Simulation summary

| formula | theory | remark | migration barrier of the pair of substitutional Ga and a vacancy on Rh sites [eV] |
|---|---|---|---|
| diffusion of Ga through the fcc Rh lattice | RPBE | the same calculation in r2SCAN missed its lab check | 1.54 |